Simulation summary

| compound | system | theory | remark | initial-state Zn 1s core-level binding energy shift relative to the Zn average in the defect-free film [eV] | initial-state Zn 1s core-level binding energy shift relative to the same atom in the defect-free structure [eV] |
|---|---|---|---|---|---|
| amorphous form of InGaZnO4 | Zn atom (bonded to 5 O; to 4 O without the defect; 2.81 Å from the defect) at an O vacancy holding two H (charge +2; as one H on metal and a hydroxyl; the missing O was bonded to 3 In and 1 Zn; nearest metals In at 2.0 Å, In at 2.3 Å, In at 2.4 Å, Zn at 2.4 Å and Zn at 3.0 Å) | r²SCAN | not checked against measurements; a learned potential made the glass; without the cell's charged background, about 0.2 eV higher per unit of positive charge; with the core hole its sign may differ | -0.22 | 0.29 |